Simulation summary

WV₂CsO₈ in #164
functional: r2SCAN+U
degree of transport spin polarisation: 100 %

PdBaO₃ in #12
functional: r2SCAN shifted to the HSE06 gap
long-wavelength index of refraction: 2.32
high-frequency dielectric constant ε∞: 5.39
refractive index at a wavelength of 589 nm: 2.44
long-wavelength birefringence: 0.292
Δn at 589 nm: 0.332
Abbe value: 15

UNa₂Br₆ in #162
functional: HSE
computed band gap: 3.11 eV

GaMnLa₂O₆ in #14
functional: HSE
computed lowest direct bandgap: 2.96 eV

Sc₂AsSe in #123
functional: r²SCAN
avg. Bader vol. (Sc): 11.2 Å3
avg. Bader vol. (As): 30.4 Å3
avg. Bader vol. (Se): 28.6 Å3

ordered Zr₀.₇₅Ti₀.₂₅Co₂ in #160
functional: r²SCAN
remark: metallic, and in good metals electrons carry most of the heat
Pugh's ratio B/G: 2.16
compressional wave velocity: 5.80 km/s
vt: 3.10 km/s
average sound velocity: 3.47 km/s
ΘD: 432 K
κ_min: 1.2 W m⁻¹ K⁻¹

MnH₂CPO₆ in #12
functional: r2SCAN+U
average partial charge on manganese by Bader partitioning: 1.62 e
average partial charge on hydrogen by Bader partitioning: 0.67 e
average partial charge on carbon by Bader partitioning: 1.76 e
average partial charge on phosphorus by Bader partitioning: 3.89 e
average partial charge on oxygen by Bader partitioning: -1.44 e

GaPdZr₄ in #97
functional: r²SCAN
volume: 20.2 Å³ per atom

U₃PaTl₃S₈ in #166
functional: r2SCAN+rVV10
me* (DOS): 0.42 mₑ
effective conduction band density of states (300 K): 6.8e+18 per cm³
splitting between the lowest CB and the next like-spin CB: 0.16 eV
E_CBM(opposite spin) − E_CBM: 0.40 eV
effective mass (holes): 0.83 mₑ
hole DOS mass mdh: 0.76 mₑ

In₄RhY₅ in #123
functional: r²SCAN
DOS at EF: 0.45 per eV per atom

ordered CuTe₀.₅S₀.₅ in #160
functional: r²SCAN
real dielectric function ε1(633 nm): -5.8
optical dielectric constant (imaginary part, 633 nm): 2.6

NpAc₂Cs₂Se₆ in #12
functional: r2SCAN+rVV10 shifted to the HSE06 gap
long-wavelength index of refraction: 2.13
high-frequency dielectric constant ε∞: 4.53
refractive index at a wavelength of 589 nm: 2.25
long-wavelength birefringence: 0.134
Δn at 589 nm: 0.182
lowest photon energy with direct absorption coefficient α_dir ≥ 1 μm⁻¹: 2.69 eV

C₁₃H₉NO₄ in #2
functional: r2SCAN+rVV10 shifted to the HSE06 gap
long-wavelength index of refraction: 2.22
high-frequency dielectric constant ε∞: 4.92
long-wavelength birefringence: 1.285
Δn at 589 nm: 0.844
lowest photon energy with direct absorption coefficient α_dir ≥ 1 μm⁻¹: 1.62 eV
computed absorption onset energy minus bandgap: 0.04 eV

AgSeS in #10
functional: r²SCAN
imaginary part of the interband dielectric function at 3 eV: 2.6
imaginary part of the interband dielectric function at 5 eV: 5.8

BaC₂O₂N₂ in #167
functional: r²SCAN
elastic stiffness constant C11: 125 GPa
elastic stiffness constant C12: 57.9 GPa
elastic stiffness constant C13: 28.9 GPa
elastic stiffness constant C33: 45.4 GPa
elastic stiffness constant C44: 2.5 GPa
elastic stiffness constant C14: 0.5 GPa

Na₆O₅PCl in #216
functional: r2SCAN shifted to the HSE06 gap
lowest photon energy with direct absorption coefficient α_dir ≥ 10 μm⁻¹: 6.44 eV
absorption coefficient at 589 nm from direct transitions: 0.00 per μm
ideal PCE at 0.5 μm absorber thickness (direct transitions only): 0.0 %